Simulation summary

r2SCAN+rVV10 gives a surface Si atom (bonded to 3 Si, and to Ge of the adsorbate; 0.4 Å below the adsorbate-free surface's top heavy atom) beside reacted GeCl4 (split into Cl2Ge (on Si) and 2 × Cl (on Si)) on bare Si(100) in the p(2×2) buckled-dimer reconstruction (coverage 0.85 per nm²) (remark: other products may be lower) a lower end of the Si–Si bond-length range of 2.33 Å, a Si-Si bond length (max) of 2.37 Å and a length of the Si-Ge bond to the adsorbed species of 2.49 Å.